Simulation summary

## SnPb<sub>3</sub>Ge<sub>4</sub> in P3m1, No. 156
LDA results
calculated band gap: 0.00 eV

## Li<sub>2</sub>TeO<sub>3</sub> in Cc, No. 9, biaxially strained by +0.5% in the (100) plane
LDA results
calculated band gap: 2.60 eV